First-principles data

* wurtzite GaN with La on 33.3% of the cation sites, (0001) film at -2% biaxial strain, one quasi-random Ga32La16N48 cell: LDA (remark: the same calculation in r2SCAN+rVV10 missed its lab check) high-frequency dielectric constant perpendicular to the c axis 7.54, high-frequency dielectric constant parallel to the c axis 7.65
* wurtzite Al0.67Sc0.33N:Zn (6.25% of cation sites) with compensating N vacancies (2.08% of N sites), fully relaxed, single Al29Sc16Zn3N47 SQS: HSE (remark: the same calculation in r2SCAN+rVV10 missed its lab check) high-frequency dielectric constant perpendicular to the c axis 4.84, high-frequency dielectric constant parallel to the c axis 5.08
* wurtzite Al0.83Sc0.17N containing 12.5 at.% lanthanum relative to total cations, fully relaxed, single Al34Sc8La6N48 SQS: GGA-PBEsol (remark: the same calculation in r2SCAN+rVV10 missed its lab check) high-frequency dielectric constant perpendicular to the c axis 5.82, high-frequency dielectric constant parallel to the c axis 6.02
* wurtzite-type AlN with zinc substituted on 12.5% and hafnium on 12.5% of the cation sites, fully relaxed, single Al36Zn6Hf6N48 SQS: LDA (remark: the same calculation in r2SCAN+rVV10 missed its lab check) high-frequency dielectric constant perpendicular to the c axis 5.20, high-frequency dielectric constant parallel to the c axis 5.52
* wurtzite-type AlN with zinc substituted on 25% and tantalum on 12.5% of the cation sites, fully relaxed, single Al30Zn12Ta6N48 SQS: GGA-PBEsol (remark: the same calculation in r2SCAN+rVV10 missed its lab check) high-frequency dielectric constant perpendicular to the c axis 5.69, high-frequency dielectric constant parallel to the c axis 6.20
* wurtzite-type GaN with zinc substituted on 8.33% and silicon on 8.33% of the cation sites, (0001) thin film under -2% biaxial strain, one quasirandom Ga40Zn4Si4N48 supercell: GGA-PBEsol (remark: the same calculation in r2SCAN+rVV10 missed its lab check) high-frequency dielectric constant perpendicular to the c axis 5.68, high-frequency dielectric constant parallel to the c axis 6.06
* wurtzite AlN with Mg on 18.8% of the cation sites and compensating vacancies on 6.25% of the N sites, stress-free, one quasi-random Al39Mg9N45 cell: GGA-PBEsol (remark: the same calculation in r2SCAN+rVV10 missed its lab check) high-frequency dielectric constant perpendicular to the c axis 4.95, high-frequency dielectric constant parallel to the c axis 5.37
* wurtzite AlN with Li on 2.08% of the cation sites and Ti on 4.17% of the cation sites, stress-free, one quasi-random Al45Ti2LiN48 cell: r²SCAN (remark: the same calculation in r2SCAN+rVV10 missed its lab check) high-frequency dielectric constant perpendicular to the c axis 4.37, high-frequency dielectric constant parallel to the c axis 4.60
* wurtzite-type AlN with zinc substituted on 16.7% and hafnium on 16.7% of the cation sites, (0001) thin film under -3% biaxial strain, one quasirandom Al32Zn8Hf8N48 supercell: r²SCAN (remark: the same calculation in r2SCAN+rVV10 missed its lab check) high-frequency dielectric constant perpendicular to the c axis 5.04, high-frequency dielectric constant parallel to the c axis 5.28
* wurtzite AlN containing 4.17 at.% boron relative to total cations, (0001) thin film under +3% biaxial strain, one quasirandom Al46B2N48 supercell: GGA-PBEsol (remark: the same calculation in r2SCAN+rVV10 missed its lab check) high-frequency dielectric constant perpendicular to the c axis 4.69, high-frequency dielectric constant parallel to the c axis 4.86
* wurtzite GaN containing 8.33 at.% boron relative to total cations, (0001) thin film under -1% biaxial strain, one quasirandom Ga44B4N48 supercell: GGA-PBEsol (remark: the same calculation in r2SCAN+rVV10 missed its lab check) high-frequency dielectric constant perpendicular to the c axis 5.73, high-frequency dielectric constant parallel to the c axis 6.02
* wurtzite-type GaN with zinc substituted on 8.33% and titanium on 8.33% of the cation sites, (0001) thin film under -2% biaxial strain, one quasirandom Ga40Zn4Ti4N48 supercell: r²SCAN (remark: the same calculation in r2SCAN+rVV10 missed its lab check) high-frequency dielectric constant perpendicular to the c axis 5.63, high-frequency dielectric constant parallel to the c axis 6.08